Computed values

With rVV10, we obtain for Sr<sub>2</sub>SnI<sub>6</sub> (space group C2/m) a V/N of 44.0 Å^3/atom. Calculations on BaGa<sub>2</sub>SiSe<sub>6</sub> (space group P1) with r²SCAN+D3(BJ)-ATM (remark: doubtful: it includes the strain energy of another functional's geometry) yield a formation energy from the elements of -1.06 eV atom⁻¹. Calculations on K<sub>2</sub>PtS<sub>2</sub> (space group Cmc2<sub>1</sub>) (at 2 GPa) with DFT (r2SCAN) (remark: without LO-TO splitting) yield an ω<sub>max</sub>(Γ) of 363 cm-1. With MS-B86bl, we obtain for ZnAlAsS (space group R3m) (-1.2% biaxial strain in the (0001) plane) a V/N of 21.4 Å^3/atom. Calculations on Mg<sub>5</sub>CdO<sub>6</sub> (space group P2/m) (on the lattice of Mg5ZnO6) with M06 yield a calculated direct gap E<sub>g</sub>,dir of 6.037 eV. Calculations on ZrTaIrSi<sub>2</sub> (space group F222) with MACE-MPA-0 (machine-learned potential) yield a frequency of the highest optical mode at Γ in the computed cell of 495.2 cm-1. Calculations on NbZn<sub>2</sub> (space group I4/mmm) with DFT (PBEsol) yield an aggregate shear-wave velocity V<sub>S</sub> of 2.817 km/s and a Debye temperature from elastic constants of 381.1 K. Calculations on YLu<sub>2</sub>F<sub>3</sub>Br<sub>6</sub> (space group C2/m) with M06-SX (remark: doubtful: it includes the strain energy of another functional's geometry) yield an E<sub>mix</sub> (ref. YFBr<sub>2</sub> and LuFBr<sub>2</sub>, both Immm) of 0.196 meV per atom.